First-principles data

Compound, Symmetry, Case, Theory, Remark, Result
CoTi4Zr, "P4/mmm, No. 123", "(110) surface plane, 6.3 Å thick layer", PBEsol+DMFT, -, maximum PM-phase persistent d-shell moment 0.397 Bohr magnetons; max. instantaneous d moment 1.731 Bohr magnetons; quasiparticle mass renormalization 1.243
RhMnSi, "Pnma, No. 62", -, PBEsol+DMFT, -, maximum PM-phase persistent d-shell moment 3.447 Bohr magnetons; max. instantaneous d moment 3.617 Bohr magnetons
trinickel silicide, "Pm-3m, No. 221", -, PBEsol+DMFT, -, maximum PM-phase persistent d-shell moment 0.073 Bohr magnetons; max. instantaneous d moment 1.002 Bohr magnetons
K2NiCl4, I4/mmm, "(001) surface, 15.0 Å film", PBEsol+DMFT, -, maximum PM-phase persistent d-shell moment 1.880 Bohr magnetons; max. instantaneous d moment 1.911 Bohr magnetons
Ni3Mg2As, "R-3m, No. 166", "neutral V_Ni center, calculated in a cell of 24 atoms", PBEsol+DMFT, -, maximum PM-phase persistent d-shell moment 0.058 Bohr magnetons; max. instantaneous d moment 0.937 Bohr magnetons
MoCo2, Cmcm, -, PBEsol+DMFT, -, maximum PM-phase persistent d-shell moment 0.266 Bohr magnetons; max. instantaneous d moment 1.758 Bohr magnetons; quasiparticle mass renormalization 1.481
Cu3NiCo4, "R-3m, No. 166", "neutral V_Co center (next to 6 Co and 6 Cu), calculated in a cell of 32 atoms", PBEsol+DMFT, -, maximum PM-phase persistent d-shell moment 1.080 Bohr magnetons; max. instantaneous d moment 1.675 Bohr magnetons
Ga2Zn2Mn3, "C2/m, No. 12", "(100) surface plane, 13.4 Å thick layer", PBEsol+DMFT, -, maximum PM-phase persistent d-shell moment 3.109 Bohr magnetons; max. instantaneous d moment 3.337 Bohr magnetons
Pt3Co2, "I4/mmm, No. 139", "Mn_Co center, 1 in every 10 substituted", PBEsol+DMFT, -, maximum PM-phase persistent d-shell moment 3.659 Bohr magnetons; max. instantaneous d moment 3.815 Bohr magnetons
NiMg2S2O2, "Cmmm, No. 65", -, PBEsol+DMFT, -, maximum PM-phase persistent d-shell moment 1.757 Bohr magnetons; max. instantaneous d moment 1.837 Bohr magnetons
MoLuO4, "C2/c, No. 15", "La_Lu center, 1 in every 4 substituted", PBEsol+DMFT, -, maximum PM-phase persistent d-shell moment 0.857 Bohr magnetons; max. instantaneous d moment 1.641 Bohr magnetons
CrSeI, "P2_1/m, No. 11", "free-standing 2D crystal, 1L", PBEsol+DMFT, -, maximum PM-phase persistent d-shell moment 3.299 Bohr magnetons; max. instantaneous d moment 3.498 Bohr magnetons
rocksalt scandium monosulfide, "Fm-3m, No. 225", "Mn_Sc center, 1 in every 16 substituted", PBEsol+DMFT, -, maximum PM-phase persistent d-shell moment 3.964 Bohr magnetons; max. instantaneous d moment 4.026 Bohr magnetons
TiMn2Se4, "P-1, No. 2", -, PBEsol+DMFT, -, maximum PM-phase persistent d-shell moment 4.307 Bohr magnetons; max. instantaneous d moment 4.372 Bohr magnetons
PdSrF5, "C2/c, No. 15", -, PBEsol+DMFT, -, maximum PM-phase persistent d-shell moment 0.878 Bohr magnetons; max. instantaneous d moment 1.155 Bohr magnetons
Al5Ni2Pt2Rh, "P4/mmm, No. 123", "(110) surface plane, 4.2 Å thick layer", PBEsol+DMFT, -, maximum PM-phase persistent d-shell moment 0.102 Bohr magnetons; max. instantaneous d moment 1.121 Bohr magnetons; quasiparticle mass renormalization 1.173
L12 Pd3V, -, -, PBEsol+DMFT, not the ground state, maximum PM-phase persistent d-shell moment 1.619 Bohr magnetons; max. instantaneous d moment 2.382 Bohr magnetons
Co4Rh, "I4/mmm, No. 139", -, PBEsol+DMFT, -, maximum PM-phase persistent d-shell moment 0.776 Bohr magnetons; max. instantaneous d moment 1.640 Bohr magnetons; quasiparticle mass renormalization 2.174
RuPrGe, "P4/nmm, No. 129", -, PBEsol+DMFT, -, maximum PM-phase persistent d-shell moment 0.078 Bohr magnetons; max. instantaneous d moment 1.482 Bohr magnetons; quasiparticle mass renormalization 1.060
Mn4N3, "I4/mmm, No. 139", "Sn_Mn center (5-fold site), 1 in every 20 substituted", PBEsol+DMFT, -, maximum PM-phase persistent d-shell moment 4.223 Bohr magnetons; max. instantaneous d moment 4.323 Bohr magnetons
VMg2I6, "P-31m, No. 162", "free-standing 2D crystal, 1L", PBEsol+DMFT, -, maximum PM-phase persistent d-shell moment 3.016 Bohr magnetons; max. instantaneous d moment 3.103 Bohr magnetons
Fe2GaSi, P4/mmm, -, PBEsol+DMFT, -, maximum PM-phase persistent d-shell moment 0.238 Bohr magnetons; max. instantaneous d moment 1.636 Bohr magnetons
Co, Fm-3m, "In substituting for Co, 1 in 27", PBEsol+DMFT, -, maximum PM-phase persistent d-shell moment 0.898 Bohr magnetons; max. instantaneous d moment 1.668 Bohr magnetons
PdAgF4, P21/c, "(001) surface, 5.6 Å film", PBEsol+DMFT, -, maximum PM-phase persistent d-shell moment 1.012 Bohr magnetons; max. instantaneous d moment 1.223 Bohr magnetons
YCo2Zn, R3m, -, PBEsol+DMFT, -, maximum PM-phase persistent d-shell moment 0.581 Bohr magnetons; max. instantaneous d moment 1.495 Bohr magnetons
PtFe2CrZr8, "C222, No. 21", -, PBEsol+DMFT, -, maximum PM-phase persistent d-shell moment 0.790 Bohr magnetons; max. instantaneous d moment 2.172 Bohr magnetons; quasiparticle mass renormalization 1.221
Al2Co2RhIrTi2, "P-4m2, No. 115", "neutral Al_Co center (site 1 of 2), calculated in a cell of 32 atoms", PBEsol+DMFT, -, maximum PM-phase persistent d-shell moment 0.758 Bohr magnetons; max. instantaneous d moment 1.562 Bohr magnetons
Ni3Ti-type Pt3Ti, -, "Na_Pt center (site 1 of 2), x_Na = 8.33%", PBEsol+DMFT, -, maximum PM-phase persistent d-shell moment 0.118 Bohr magnetons; max. instantaneous d moment 1.569 Bohr magnetons
AlFe6Ge, "P4/mmm, No. 123", -, PBEsol+DMFT, -, maximum PM-phase persistent d-shell moment 1.716 Bohr magnetons; max. instantaneous d moment 2.286 Bohr magnetons
VCo, "Pm-3m, No. 221", "(110) surface plane, 8.1 Å thick layer", PBEsol+DMFT, -, maximum PM-phase persistent d-shell moment 0.849 Bohr magnetons; max. instantaneous d moment 2.182 Bohr magnetons; quasiparticle mass renormalization 2.135
VMoTa2S8, "Pmm2, No. 25", "neutral H_i center, calculated in a cell of 24 atoms", PBEsol+DMFT, -, maximum PM-phase persistent d-shell moment 0.554 Bohr magnetons; max. instantaneous d moment 1.857 Bohr magnetons
Al6Cu2Ni3Co, "P4mm, No. 99", -, PBEsol+DMFT, -, maximum PM-phase persistent d-shell moment 0.291 Bohr magnetons; max. instantaneous d moment 1.332 Bohr magnetons